Calculated properties

At the rVV10 level, SeF4 (P21) (remark: doubtful) shows a mean atomic volume of 15.8 A^3/atom.
According to r2SCAN+rVV10, CdSn2O2Cl2 (C2/m) has a mean atomic volume of 21.1 A^3/atom.
At the DFT (LDA) level, SnAlCuSe4 (I-4) ((001) plane strained biaxially by -2%) shows a mean atomic volume of 23.1 A^3/atom.
At the optB86b-vdW level, Cu3NiSc4 (P4/mmm) shows a mean atomic volume of 16.5 A^3/atom.
At the DFT (r2SCAN) level, CuMgKSe2 (P2/c) shows a mean atomic volume of 26.4 A^3/atom.
According to rVV10, CdSiS3 (R-3) has a mean atomic volume of 19.7 A^3/atom.
According to HSEsol, CMo2 (P-3m1) has a mean atomic volume of 12.1 A^3/atom.
At the DFT (r2SCAN) level, W2InYO8 (P-3m1) shows a mean atomic volume of 19.3 A^3/atom.